Simulation summary

adsorbed cyclo-CH2CH2CH2CHCH2CH2CHCH on the (211) surface of iridium was studied in rev-vdW-DF2, where its d_min(C–Ir), adsorbate C to surface Ir equals 2.11 Å, its d_min(H–Ir), adsorbate H to surface Ir equals 1.96 Å, its maximum C-C bond length within the adsorbate equals 1.54 Å and its C–H bond length in the adsorbate equals 1.17 Å.

Within rev-vdW-DF2, CH3C(O)CHCCH2 on the mixed aluminum/iridium-terminated IrAl (110) surface is found to have a d_min(C–Ir), adsorbate C to surface Ir of 2.05 Å, a d_min(O–Al), adsorbate O to surface Al of 1.83 Å, a maximum C-C bond length within the adsorbate of 1.50 Å and a C–O bond length in the adsorbate of 1.29 Å.